Relaxed structures from a DFT study of Sc on Al's site at the threading mixed (a+c) dislocation in AlN (P63mc)

They can include metastable forms and reference structures, such as a clean host or a free molecule. Learned potentials proposed many of the starting structures, and made any amorphous part.

The defect in the dipole's cell (Al335N336Sc), relaxed in r2SCAN:
672
Lattice="18.421 -18.8895 1.8583 18.7425 18.8895 -2.6399 0 0 9.9566" pbc="T T T"
N 16.711 11.745 -1.47
N 22.894 11.657 -1.549
Al 27.486 7.235 -1.41
N 19.832 11.699 -1.427
Al 25.937 9.855 -1.272
N 21.56 14.377 -1.281
N 15.313 14.506 -1.336
N 18.475 14.421 -1.24
Al 24.433 7.209 -1.082
Al 13.501 9.942 -1.145
Al 26.067 4.58 -1.046
Al 15.112 7.204 -0.996
Al 22.874 9.873 -1.002
Al 24.461 12.521 -1.022
N 20.389 17.099 -0.974
N 17.307 17.157 -0.964
Al 18.259 7.215 -0.884
Al 21.366 7.203 -0.911
Al 16.656 9.922 -0.939
Al 19.787 9.896 -0.892
Al 15.145 12.656 -0.925
Al 27.892 2.03 -0.768
Al 16.835 4.515 -0.796
Al 19.957 4.519 -0.768
Al 23.035 4.521 -0.842
Al 18.303 12.601 -0.791
Al 21.407 12.57 -0.823
Al 31.406 1.249 -0.67
Al 24.844 1.852 -0.673
Al 34.499 0.996 -0.641
Al 18.68 1.819 -0.577
Al 21.767 1.819 -0.601
Al 16.959 15.337 -0.595
Al 20.073 15.286 -0.574
Al 29.58 -0.491 -0.525
Al 23.585 -0.878 -0.381
Al 26.661 -0.803 -0.387
N 31.871 4.677 -0.305
Al 18.904 18.011 -0.273
Al 25.449 -3.562 -0.11
Al 9.441 0.451 -0.071
Al 33.414 3.708 -0.095
N 7.097 4.413 -0.013
N 30.444 -4.249 0.053
Al 6.553 0.776 0.054
Al 3.497 0.867 0.062
Al 27.191 -6.246 0.183
Al 13.179 -3.684 0.235
Al 28.636 -3.448 0.16
N 28.979 4.643 0.327
N 8.836 7.097 0.306
Al 5.431 3.536 0.389
N 10.377 4.269 0.483
N 27.438 7.25 0.469
N 10.406 9.911 0.461
Al 30.374 -6.122 0.562
N 8.718 -4.67 0.631
Al 8.622 3.432 0.604
N 25.897 9.881 0.613
Al 11.768 -6.376 0.708
Al 30.55 3.876 0.727
Al 7.196 6.206 0.703
N 11.967 7.116 0.658
N 7.172 -7.277 0.789
N 26.052 4.559 0.835
N 24.413 7.211 0.804
N 13.524 9.942 0.771
N 32.637 -1.588 0.921
Al 29.016 6.401 0.885
N 15.128 7.192 0.916
N 22.85 9.889 0.89
N 24.412 12.56 0.865
Al 10.256 -9.023 0.975
Al 10.273 -3.879 0.998
N 13.679 4.411 0.967
Al 10.364 6.124 1.046
N 18.269 7.209 1.02
N 21.364 7.201 0.984
Al 27.471 9.006 1.039
N 16.665 9.927 0.968
N 19.78 9.906 1.007
N 15.16 12.673 0.984
Al 32.2 -3.422 1.094
N 27.938 1.954 1.115
N 16.855 4.495 1.112
N 19.974 4.506 1.132
N 23.043 4.508 1.05
N 18.289 12.621 1.111
N 21.374 12.597 1.073
Al 8.744 -6.418 1.201
N 5.822 -4.577 1.165
N 31.424 1.381 1.226
N 24.868 1.825 1.226
Al 11.938 8.972 1.202
N 29.551 -0.536 1.349
N 34.5 1.036 1.262
N 12.502 1.61 1.33
N 15.607 1.762 1.316
N 18.702 1.8 1.325
N 21.789 1.802 1.299
Al 25.981 6.346 1.307
N 20.022 15.321 1.325
N 16.918 15.361 1.307
Al 27.621 3.745 1.39
Al 13.557 6.258 1.421
Al 24.408 8.985 1.37
Al 13.523 11.779 1.367
N 7.794 -1.971 1.497
N 20.522 -0.908 1.533
N 23.602 -0.899 1.518
N 26.662 -0.835 1.506
Al 12.162 3.439 1.543
Al 22.927 6.306 1.544
Al 15.078 9.022 1.464
Al 22.911 11.652 1.54
N 4.726 -1.837 1.604
N 11.32 -1.333 1.633
N 14.352 -0.997 1.636
N 17.438 -0.919 1.57
Al 34.263 -0.799 1.607
Al 24.613 3.634 1.641
Al 16.715 6.314 1.6
Al 19.838 6.312 1.636
Al 18.222 9.014 1.585
Al 21.332 8.99 1.554
Al 16.695 11.727 1.603
N 18.856 18.051 1.625
N 22.324 -14.388 1.712
N 19.208 -14.338 1.726
Al 7.383 -3.752 1.727
N 22.337 -3.618 1.734
Al 15.322 3.582 1.72
Al 19.83 11.687 1.652
Al 15.268 14.462 1.691
N 19.241 -3.615 1.755
N 25.464 -3.592 1.793
Al 31.313 -0.515 1.752
N 9.414 0.483 1.791
Al 18.451 3.613 1.777
Al 21.548 3.611 1.753
N 33.388 3.783 1.775
Al 18.449 14.394 1.824
Al 21.545 14.356 1.801
Al 18.843 -17.976 1.946
N 16.153 -14.269 1.884
N 20.933 -11.687 1.873
N 24.08 -11.737 1.933
N 22.548 -9.021 1.936
N 20.938 -6.318 1.877
N 24.062 -6.322 1.916
N 16.174 -3.635 1.865
N 6.56 0.816 1.944
Al 23.371 0.919 1.938
Al 26.471 0.999 1.876
Al 29.576 1.38 1.911
N 17.835 -11.645 1.972
N 19.43 -8.992 1.96
N 17.842 -6.31 1.962
Al 4.394 -3.646 1.98
N 28.637 -3.469 2.035
Al 14.128 0.833 2.011
N 3.512 0.895 1.96
Al 17.197 0.897 1.992
Al 20.281 0.906 1.976
Al 33.038 2.002 2.029
N 16.343 -8.981 2.131
N 25.693 -9.029 2.059
N 27.212 -6.266 2.092
N 13.153 -3.76 2.101
Al 17.283 17.122 2.107
Al 20.364 17.072 2.1
Al 20.733 -15.296 2.213
N 14.768 -11.609 2.246
N 14.779 -6.343 2.185
Al 19.016 -1.803 2.21
Al 22.098 -1.8 2.184
Al 25.188 -1.762 2.194
Al 28.28 -1.618 2.206
Al 11.174 0.521 2.178
Al 17.665 -15.255 2.294
Al 15.947 -1.825 2.284
Al 9.486 -1.488 2.333
Al 6.344 -1.02 2.278
Al 3.242 -0.925 2.335
N 5.453 3.571 2.296
Al 22.474 -12.618 2.426
N 13.268 -8.975 2.448
Al 20.81 -4.508 2.378
Al 23.924 -4.498 2.398
Al 12.9 -1.97 2.396
Al 19.374 -12.581 2.451
Al 20.983 -9.903 2.513
Al 19.404 -7.2 2.526
Al 22.504 -7.213 2.496
N 30.406 -6.149 2.484
Al 17.739 -4.507 2.454
Al 27.085 -4.42 2.544
N 8.635 3.435 2.494
N 30.416 3.708 2.497
Al 16.319 -12.536 2.641
Al 17.901 -9.88 2.619
Al 24.104 -9.931 2.558
Al 25.643 -7.198 2.601
N 11.717 -6.345 2.587
N 7.222 6.222 2.612
N 11.726 -11.6 2.666
Al 16.345 -7.204 2.693
Al 14.719 -4.553 2.654
Al 8.192 1.592 2.65
Al 5.111 1.741 2.656
Al 2.029 1.801 2.659
Al 27.245 -9.95 2.752
N 10.146 -3.663 2.769
Al 31.96 4.606 2.808
N 28.958 6.362 2.766
Al 14.841 -9.856 2.879
N 10.206 -8.998 2.856
Al 28.793 -7.128 2.863
N 27.424 8.98 2.922
Al 13.296 -12.484 3.037
Al 13.297 -7.211 3.01
N 32.16 -3.44 2.998
Al 7.099 4.373 3.049
N 10.419 6.124 2.969
N 8.689 -6.364 3.08
Al 11.705 -4.557 3.102
Al 30.423 -4.317 3.1
N 11.973 8.96 3.119
N 25.928 6.314 3.193
Al 11.789 -9.856 3.264
N 27.523 3.673 3.255
N 13.585 6.243 3.332
N 24.371 8.968 3.258
N 13.553 11.792 3.279
Al 10.264 -7.251 3.449
N 12.143 3.448 3.435
Al 29.091 4.618 3.444
N 22.888 6.282 3.438
Al 8.805 7.083 3.367
N 15.097 9.02 3.374
N 21.314 8.983 3.45
N 22.895 11.657 3.429
N 34.225 -0.765 3.496
N 24.549 3.595 3.532
N 16.712 6.301 3.505
N 19.815 6.295 3.536
N 18.221 9.013 3.488
Al 10.37 9.899 3.524
N 16.71 11.747 3.512
N 7.284 -3.667 3.593
N 31.287 -0.53 3.625
N 15.301 3.561 3.626
Al 10.421 4.296 3.568
Al 27.487 7.235 3.568
N 19.834 11.698 3.552
N 15.357 14.514 3.618
Al 8.837 -4.628 3.749
N 18.417 3.588 3.681
N 21.501 3.581 3.652
Al 11.949 7.125 3.718
Al 25.937 9.855 3.706
N 18.491 14.419 3.73
N 21.565 14.376 3.696
N 18.854 -17.947 3.847
N 23.321 0.881 3.84
N 26.42 0.959 3.777
N 29.53 1.324 3.801
Al 13.501 9.943 3.834
Al 7.22 -7.26 3.887
N 4.327 -3.6 3.871
N 14.101 0.798 3.907
N 17.161 0.864 3.892
N 20.237 0.873 3.877
N 33.023 2.048 3.909
Al 26.066 4.581 3.932
Al 24.433 7.21 3.896
Al 32.626 -1.655 3.964
Al 13.656 4.453 4.028
Al 15.112 7.204 3.982
Al 16.655 9.922 4.039
Al 22.875 9.873 3.976
Al 24.462 12.521 3.956
N 20.393 17.1 4.002
N 17.313 17.163 4.015
N 20.748 -15.27 4.116
N 18.973 -1.837 4.109
N 22.057 -1.833 4.085
N 25.149 -1.799 4.095
N 28.233 -1.668 4.094
N 11.155 0.551 4.053
Al 23.033 4.522 4.136
Al 18.259 7.215 4.094
Al 21.366 7.203 4.067
Al 19.787 9.896 4.086
Al 15.142 12.662 4.052
N 17.668 -15.225 4.189
N 15.905 -1.865 4.18
N 9.429 -1.383 4.235
N 6.285 -0.966 4.181
N 3.187 -0.879 4.235
Al 27.886 2.031 4.207
Al 16.834 4.515 4.182
Al 19.956 4.519 4.21
Al 18.306 12.601 4.185
Al 21.409 12.57 4.154
N 19.372 -12.561 4.347
N 22.485 -12.596 4.328
Al 5.835 -4.599 4.262
N 17.695 -4.536 4.348
N 20.776 -4.531 4.277
N 23.896 -4.522 4.303
N 12.88 -2.025 4.275
Al 34.487 0.985 4.329
Al 31.398 1.247 4.301
Al 24.839 1.855 4.304
N 20.976 -9.896 4.413
N 19.378 -7.21 4.422
N 22.492 -7.221 4.399
N 27.054 -4.458 4.444
Al 12.503 1.676 4.401
Al 15.59 1.792 4.39
Al 18.679 1.819 4.401
Al 21.764 1.82 4.377
Al 17.009 15.34 4.392
Al 20.085 15.285 4.403
N 16.302 -12.513 4.527
N 17.878 -9.873 4.511
N 24.112 -9.928 4.465
N 25.646 -7.214 4.514
N 14.657 -4.589 4.538
Al 29.565 -0.489 4.464
N 8.141 1.655 4.541
Al 17.37 -17.037 4.572
N 16.301 -7.218 4.582
Al 7.741 -2.045 4.596
Al 17.421 -0.895 4.648
Al 20.499 -0.889 4.611
Al 23.576 -0.877 4.597
Al 26.637 -0.79 4.588
N 1.984 1.843 4.558
N 5.069 1.788 4.555
N 27.267 -9.965 4.669
Al 4.695 -1.869 4.681
Al 11.29 -1.214 4.728
Al 14.338 -0.954 4.712
N 31.872 4.675 4.673
Al 18.914 18.015 4.706
Al 19.245 -14.372 4.809
Al 22.345 -14.418 4.786
N 14.801 -9.863 4.765
N 28.808 -7.162 4.778
Al 19.226 -3.597 4.835
Al 22.311 -3.6 4.809
N 13.252 -12.502 4.915
N 13.24 -7.238 4.894
Al 25.421 -3.565 4.867
Al 9.44 0.451 4.907
Al 33.413 3.704 4.883
Al 16.212 -14.31 4.976
Al 20.947 -11.7 4.951
Al 24.074 -11.75 5.001
Al 19.44 -8.991 5.041
Al 22.542 -9.018 5.011
Al 17.847 -6.297 5.046
Al 20.928 -6.306 4.955
Al 24.04 -6.307 4.988
N 11.621 -4.637 4.971
N 30.264 -4.338 4.972
Al 16.172 -3.609 4.95
Al 28.561 -3.449 5.046
Al 6.551 0.776 5.033
Al 3.494 0.867 5.04
N 7.095 4.412 4.965
Al 17.871 -11.66 5.059
N 11.742 -9.879 5.146
Al 25.671 -9.03 5.126
Al 16.37 -8.979 5.22
Al 27.176 -6.249 5.161
Al 13.179 -3.684 5.213
Al 14.824 -11.631 5.339
N 10.206 -7.282 5.328
Al 14.8 -6.323 5.279
N 28.982 4.642 5.305
N 8.834 7.094 5.285
Al 5.43 3.536 5.367
N 27.439 7.25 5.447
N 10.396 9.896 5.442
Al 13.312 -8.987 5.542
Al 30.333 -6.168 5.512
N 10.377 4.268 5.462
N 8.719 -4.67 5.609
Al 8.621 3.432 5.582
N 11.967 7.113 5.636
N 25.898 9.88 5.591
Al 11.768 -6.376 5.686
Al 30.553 3.871 5.705
Al 7.194 6.204 5.682
Al 11.787 -11.627 5.765
N 7.173 -7.278 5.767
N 26.051 4.561 5.812
N 24.413 7.211 5.783
N 13.53 9.933 5.751
N 24.413 12.56 5.844
N 32.666 -1.524 5.877
N 13.679 4.41 5.945
Al 29.018 6.4 5.863
N 15.129 7.19 5.894
N 16.666 9.927 5.946
N 22.851 9.888 5.868
Al 10.256 -9.023 5.953
Al 10.274 -3.879 5.976
N 23.042 4.51 6.028
Al 10.364 6.122 6.025
N 18.269 7.209 5.998
N 21.364 7.201 5.962
Al 27.472 9.006 6.017
N 19.78 9.905 5.986
N 15.159 12.685 5.963
N 5.824 -4.577 6.142
N 27.935 1.958 6.091
N 16.855 4.494 6.09
N 19.973 4.506 6.11
N 18.292 12.622 6.088
N 21.375 12.597 6.051
Al 8.745 -6.418 6.179
Al 32.458 -3.312 6.184
N 34.505 1.053 6.236
N 31.423 1.397 6.199
N 24.862 1.831 6.203
Al 11.939 8.969 6.178
N 29.552 -0.523 6.337
N 12.502 1.61 6.309
N 15.606 1.762 6.294
N 18.7 1.8 6.304
N 21.786 1.803 6.278
Al 25.981 6.347 6.285
Al 24.408 8.985 6.348
Al 13.519 11.771 6.346
N 20.035 15.322 6.303
N 16.96 15.363 6.293
Al 27.621 3.748 6.366
Al 13.558 6.257 6.4
Al 15.08 9.018 6.443
N 17.326 -16.996 6.468
N 7.795 -1.971 6.475
N 17.436 -0.919 6.549
N 20.518 -0.907 6.512
N 23.592 -0.896 6.496
N 26.633 -0.808 6.479
Al 12.161 3.438 6.521
Al 22.927 6.307 6.522
Al 21.332 8.99 6.532
Al 22.912 11.651 6.518
N 4.727 -1.837 6.582
N 11.319 -1.334 6.611
N 14.351 -0.997 6.614
Al 34.291 -0.768 6.595
Al 24.611 3.638 6.62
Al 16.715 6.313 6.578
Al 19.838 6.312 6.614
Al 18.222 9.013 6.563
Al 16.696 11.728 6.577
Al 19.831 11.685 6.63
N 18.87 18.056 6.603
N 22.323 -14.389 6.69
N 19.206 -14.34 6.704
Al 7.385 -3.752 6.705
N 19.237 -3.615 6.734
N 22.326 -3.618 6.713
Al 31.318 -0.49 6.732
Al 15.322 3.582 6.698
Al 21.547 3.612 6.732
Al 15.327 14.464 6.718
N 16.172 -3.636 6.843
N 25.427 -3.586 6.773
N 9.414 0.483 6.77
Al 18.45 3.613 6.756
N 33.388 3.789 6.754
Al 18.471 14.39 6.814
Al 21.552 14.354 6.781
Al 18.837 -17.979 6.922
N 16.151 -14.272 6.861
N 20.932 -11.688 6.851
N 24.079 -11.738 6.911
N 19.429 -8.993 6.938
N 22.547 -9.022 6.915
N 17.841 -6.31 6.941
N 20.935 -6.318 6.856
N 24.057 -6.322 6.895
N 28.492 -3.4 6.902
N 6.56 0.816 6.922
N 3.513 0.896 6.938
Al 23.368 0.921 6.917
Al 26.464 1.014 6.857
Al 29.577 1.396 6.893
N 17.835 -11.646 6.95
N 25.692 -9.029 7.038
Al 4.398 -3.646 6.958
Al 14.128 0.833 6.99
Al 17.197 0.897 6.971
Al 20.28 0.907 6.954
Al 33.04 2.009 7.009
N 16.342 -8.981 7.109
N 27.207 -6.256 7.074
N 13.153 -3.761 7.08
Al 17.304 17.127 7.092
Al 20.372 17.073 7.08
Al 20.731 -15.297 7.191
N 14.768 -11.61 7.224
N 14.778 -6.343 7.163
Al 19.014 -1.803 7.189
Al 22.093 -1.8 7.163
Al 25.177 -1.756 7.171
Al 28.241 -1.593 7.152
Al 11.174 0.521 7.156
Al 17.663 -15.258 7.271
Al 15.946 -1.826 7.262
Al 9.487 -1.489 7.311
Al 6.345 -1.02 7.257
Al 3.246 -0.925 7.313
N 5.453 3.572 7.274
Al 19.373 -12.582 7.429
Al 22.473 -12.618 7.404
N 13.268 -8.975 7.426
N 30.398 -6.235 7.431
Al 17.737 -4.508 7.433
Al 20.805 -4.508 7.357
Al 23.909 -4.498 7.379
Al 12.899 -1.971 7.374
Al 20.982 -9.904 7.491
Al 24.103 -9.931 7.536
Al 19.403 -7.201 7.504
Al 22.502 -7.214 7.474
Al 27.053 -4.396 7.507
N 8.635 3.436 7.472
N 30.414 3.708 7.476
Al 16.318 -12.537 7.619
N 11.727 -11.6 7.644
Al 17.9 -9.88 7.597
Al 25.641 -7.196 7.577
N 11.716 -6.346 7.565
Al 14.718 -4.554 7.632
Al 8.193 1.593 7.629
Al 5.112 1.742 7.634
Al 2.031 1.803 7.637
N 7.223 6.225 7.591
Al 27.239 -9.956 7.734
Al 16.344 -7.205 7.671
N 10.146 -3.663 7.747
N 28.958 6.362 7.744
N 10.206 -8.998 7.834
Al 28.787 -7.148 7.842
Al 31.958 4.608 7.786
Al 14.84 -9.857 7.857
Sc 30.339 -4.194 7.907
N 10.419 6.125 7.947
N 27.424 8.98 7.901
Al 13.297 -12.486 8.015
Al 13.297 -7.211 7.988
N 32.325 -3.341 8.017
Al 7.1 4.375 8.028
N 8.69 -6.364 8.058
Al 11.705 -4.557 8.081
N 11.974 8.961 8.096
Al 11.789 -9.857 8.243
N 27.523 3.671 8.232
N 25.929 6.313 8.172
N 24.371 8.968 8.237
N 13.585 6.243 8.311
Al 8.807 7.088 8.346
N 13.553 11.79 8.266
Al 10.264 -7.251 8.427
N 12.143 3.449 8.414
Al 29.089 4.619 8.422
N 22.888 6.282 8.417
N 15.098 9.019 8.354
N 21.313 8.984 8.428
N 34.256 -0.74 8.484
N 24.551 3.593 8.512
Al 10.421 4.297 8.547
N 16.712 6.3 8.484
N 19.815 6.295 8.514
N 18.221 9.013 8.466
Al 10.381 9.913 8.503
N 7.285 -3.667 8.571
N 31.312 -0.526 8.602
N 15.301 3.561 8.605
N 21.502 3.58 8.631
Al 8.838 -4.628 8.727
N 18.418 3.588 8.66
Al 11.949 7.127 8.696
N 18.856 -17.944 8.824
N 4.331 -3.6 8.849
N 23.325 0.88 8.819
N 26.429 0.954 8.761
N 29.538 1.325 8.782
Al 7.22 -7.26 8.865
N 14.101 0.798 8.885
N 17.162 0.864 8.87
N 20.239 0.872 8.855
N 33.029 2.053 8.89
Al 32.674 -1.625 8.976
N 11.155 0.551 9.031
Al 13.656 4.453 9.006
N 20.748 -15.269 9.094
N 18.976 -1.836 9.088
N 22.063 -1.833 9.064
N 25.164 -1.798 9.075
N 28.263 -1.688 9.065
N 17.669 -15.221 9.166
Al 5.837 -4.6 9.24
N 15.906 -1.865 9.159
N 9.43 -1.383 9.213
N 6.287 -0.965 9.159
N 3.192 -0.879 9.213
N 19.373 -12.56 9.325
N 22.486 -12.595 9.306
N 17.697 -4.536 9.326
N 20.782 -4.53 9.257
N 23.915 -4.52 9.287
N 12.881 -2.025 9.253
N 20.977 -9.895 9.391
N 24.115 -9.925 9.444
N 19.379 -7.209 9.4
N 22.496 -7.219 9.378
N 27.123 -4.439 9.439
Al 12.503 1.676 9.379
Al 15.59 1.792 9.369
N 16.302 -12.511 9.505
N 17.879 -9.872 9.489
N 25.656 -7.206 9.491
N 14.657 -4.589 9.516
N 8.142 1.656 9.519
N 1.988 1.845 9.536
N 5.071 1.789 9.534
Al 17.375 -17.029 9.551
N 16.302 -7.217 9.56
Al 7.743 -2.046 9.575
Al 17.422 -0.895 9.626
Al 20.503 -0.89 9.59
N 27.272 -9.956 9.651
N 14.801 -9.862 9.743
Al 4.699 -1.869 9.66
Al 11.291 -1.214 9.707
Al 14.339 -0.954 9.69
Al 19.246 -14.37 9.787
Al 22.345 -14.417 9.764
N 28.835 -7.132 9.765
Al 19.229 -3.597 9.813
Al 22.321 -3.6 9.788
N 13.251 -12.501 9.893
Al 20.947 -11.699 9.93
N 13.24 -7.238 9.872
Al 20.931 -6.305 9.933
N 11.621 -4.636 9.949
Al 16.173 -3.609 9.929
Al 16.212 -14.308 9.955
Al 17.871 -11.659 10.037
Al 24.075 -11.748 9.98
Al 19.441 -8.99 10.019
Al 22.544 -9.017 9.989
Al 17.848 -6.297 10.024
Al 24.046 -6.306 9.968
N 11.741 -9.879 10.124
Al 25.674 -9.026 10.105
Al 16.37 -8.979 10.198
Al 14.824 -11.63 10.318
N 10.206 -7.281 10.307
Al 14.8 -6.323 10.258
Al 13.312 -8.987 10.521
Al 11.786 -11.626 10.743
N 17.334 -16.989 11.449
